transition-state theory on r²SCAN+rVV10 gives the reaction O-H* + TiI4 → O-TiI3* + HI at a full inhibitor layer of (dimethylamino)trimethylsilane (bound by SiMe3(NMe2) + H* → SiC3H9* + C2H7N; 2.8 per nm²), less one molecule per cell, on a-SiO<sub>2</sub> with an OH site density of 4.1 sites/nm² (10 Pa gas pressure, 1.45 nm² cell) (remark: not checked against measurements; one patch of a glass that a learned potential made; the slab has a lower form; with estimated vibrations) an Arrhenius activation energy of the reaction from the adsorbed state at 400 °C of 0.74 eV, a log10 of the frequency factor for reaction of the adsorbed molecule in s⁻¹ at 400 °C of 12.9, a log10 of the rate constant from the adsorbed state in s⁻¹ at 400 °C of 7.4, a decadic logarithm of the reverse reaction rate constant, k in s⁻¹, at 400 °C of 10.0 and a log10 of the reactive uptake coefficient at 400 °C of -6.9. transition-state theory on rev-vdW-DF2//r²SCAN+rVV10 predicts that the reaction Ta(NtBu)(NMe2)3 → Ta(NtBu)(NMe2)2* + NMe2* (Ta(NtBu)(NMe2)3 = (tert-butylimido)tris(dimethylamido)tantalum) at a full inhibitor layer of aniline (bound by aniline → C6H6N* + ½ H2; 2.6 per nm²), less one molecule per cell, on bare molybdenum(110) (10 Pa gas pressure, 1.54 nm² cell) (remark: not checked against measurements; from a constrained structure, not a true saddle; its electronic state is in doubt; the product can fall back, so it assumes a further step that takes 1 s; with estimated vibrations) has a log10 of the net rate per site in s⁻¹ at 150 °C, ignoring competing reactions of -2.7, a log10 of the net rate per site in s⁻¹ at 250 °C, ignoring competing reactions of -5.7 and a log10 of the net rate per site in s⁻¹ at 350 °C, ignoring competing reactions of -7.8. transition-state theory on r²SCAN+rVV10 gives the reaction MoCl5 → MoCl5* (between the inhibitors) at a full inhibitor layer of butanethiol (bound by BuSH → C4H9S* + ½ H2; 5.9 per nm²), less one molecule per cell, on bare Cu(100) (1.01 nm² cell, gas at 10 Pa) (remark: not checked against measurements; from a constrained structure, not a true saddle; the adsorbed precursor is ionized, so this holds only at about one per cell; the inhibitors move aside, over an unknown barrier; the reference layer relaxed to a lower form; the top may be a constrained point on the way into the layer; with estimated vibrations) an Arrhenius activation energy of the reaction from the adsorbed state at 400 °C of 0.53 eV, a log10 of the frequency factor for reaction of the adsorbed molecule in s⁻¹ at 400 °C of 12.2, a log10 of the rate constant from the adsorbed state in s⁻¹ at 400 °C of 8.2 and a log10(forward TOF / s⁻¹) at 400 °C, without the back reaction of 4.1. r²SCAN+rVV10 gives the reaction [C2H2N3]* + HfCp(NMe2)3 → NMe2* + [C2H2N3]Hf(C5H5)(NMe2)2* (HfCp(NMe2)3 = (cyclopentadienyl)tris(dimethylamido)hafnium) at a full inhibitor layer of 1,2,4-triazole (bound by triazole + OH* → C2H2N3* + H2O; 4.2 per nm²) on a-HfO<sub>2</sub> with an OH site density of 6.7 sites/nm² (1.19 nm² supercell) (remark: an unconfirmed saddle; one patch of a glass that a learned potential made) a smallest of 4 reacting Hf–N interatomic distances at the saddle point of 2.38 angstrom and a largest of 4 reacting Hf–N interatomic distances at the saddle point of 4.11 angstrom. r²SCAN+rVV10 gives the reaction Ru(cymene)(chd) → C16H21Ru* + H* (by C-H scission, and then H2O leaves to the gas, taking the surface's OH with it; Ru(cymene)(chd) = (1,3-cyclohexadiene)(p-cymene)ruthenium) on (0001) surface of wurtzite CoO bearing 5.7 bridging OH groups per square nanometre, representing cobalt native oxide (1.40 nm² supercell) a H–O separation at the saddle point for the bond that forms of 1.27 angstrom, a C–Co separation at the saddle point for the bond that forms of 2.18 angstrom, a d<sub>TS</sub>(C–H) of the bond cleaved in the reaction of 1.44 angstrom and a lower bound on the imaginary frequency of the transition state of 1247 cm-1. transition-state theory on optB88-vdW//r²SCAN+rVV10 gives the reaction WOCl4 → WOCl3* + Cl* at a full inhibitor layer of (dimethylamino)trimethylsilane (bound by SiMe3(NMe2) → SiC5H14N* + ½ H2; 2.0 per nm²) on bare W(110) (1.48 nm² cell, gas at 10 Pa) (remark: not checked against measurements; from a constrained structure, not a true saddle; may include the layer's own decomposition; other bonds change too; with estimated vibrations) a log10 of the net rate per site in s⁻¹ at 250 °C, ignoring competing reactions of 4.1, a log10 of the net rate per site in s⁻¹ at 400 °C, ignoring competing reactions of 4.0 and a log10 of the net rate per site in s⁻¹ at 550 °C, ignoring competing reactions of 4.0. transition-state theory on HSE06-D3(BJ)//r²SCAN+rVV10 predicts that the reaction [C4H10O3P]* + Ru(tmm)(CO)3 → [C4H10O3P]Ru(tmm)(CO)2* + CO (Ru(tmm)(CO)3 = tricarbonyl(trimethylenemethane)ruthenium) at a full inhibitor layer of butylphosphonic acid (bound by BuPO3H2 + OH* → PC4H10O3* + H2O; 3.4 per nm²) on Mo native oxide, modeled as a-MoO<sub>3</sub> with 4.1 OH/nm² (10 Pa gas pressure, 1.46 nm² cell) (remark: not checked against measurements; an unconfirmed saddle; one patch of a glass that a learned potential made; with estimated vibrations) has an Arrhenius activation energy of the reaction from the adsorbed state at 250 °C of 1.86 eV, a log10 of the rate constant from the adsorbed state in s⁻¹ at 250 °C of -3.9, a decadic logarithm of the reverse reaction rate constant, k in s⁻¹, at 250 °C of 8.2 and a log10 of the reactive uptake coefficient at 250 °C of -17.5. transition-state theory on ωB97M-V//r²SCAN+rVV10 gives bis(cyclopentadienyl)ruthenium adsorbed on (NH<sub>2</sub> + H)/Si(100)-(2×1) (1 NH<sub>2</sub> and 1 H per dimer, all NH<sub>2</sub> on the same side of the row) (1.18 nm² supercell) (remark: not checked against measurements) an Arrhenius parameter E<sub>a</sub> of molecular desorption at 250 °C of 0.63 eV, a log10 k<sub>des</sub> (k<sub>des</sub> in s⁻¹) for desorption of the intact molecule at 150 °C of 9.0, a log10 k<sub>des</sub> (k<sub>des</sub> in s⁻¹) for desorption of the intact molecule at 250 °C of 10.4, a log10 k<sub>des</sub> (k<sub>des</sub> in s⁻¹) for desorption of the intact molecule at 350 °C of 11.4 and a log10 k<sub>des</sub> (k<sub>des</sub> in s⁻¹) for desorption of the intact molecule at 450 °C of 12.0.